{"formula": "N on O's site with added F near the interface of amorphous SiO2 on amorphous InGaZnO4 (model 2)", "case": "3.5 angstroms inside the InGaZnO4 (amorphous) from interface 1", "xc": "HISS", "remark": "one site in one model; a metastable level in HSE06; includes a wider rearrangement of the stack; an unsure charge correction; the same calculation in HSE06 missed its lab check", "(+6/+5) charge transition level above the VBM of amorphous InGaZnO4 [eV]": 1.94}
{"formula": "oxygen interstitial close to the amorphous Al2O3/amorphous InGaZnO4 interface", "case": "0.5 Å into amorphous InGaZnO4 from interface 2, bonded to 1 O + 1 Zn at charge +2 and to 1 Al + 2 In + 1 Zn at charge -2", "xc": "HISS", "remark": "one site in one model; includes a wider rearrangement of the stack; not converged with the cell's size; its depth differs with its charge; the same calculation in HSE06 missed its lab check", "(+1/-2) charge transition level above the VBM of amorphous InGaZnO4 [eV]": 2.08}